Computed values

With r²SCAN, we obtain for PtGa5 [I4/mcm] a formation energy of -0.30 eV/atom.